F/a-HfO2 at 6.7 F atoms nm⁻², Mo atom (bonded to 6 F, and to O of the surface) of intact adsorbed MoF6, adsorbate coverage of 0.84 per nm² / HSE06 ΔSCF on r²SCAN+rVV10 geometries (remark: not checked against measurements; one small patch, and a learned potential made the glass; the surface is metastable, as it has a lower form; a bond of the surface opens; less sure, as electrons probably drifted into a level that the hole pulls down; less sure for a transition metal in a compound) / core-level Mo 3d5/2 binding-energy shift (relative to Mo bonded to 6 F in gaseous MoF6) -3.57 eV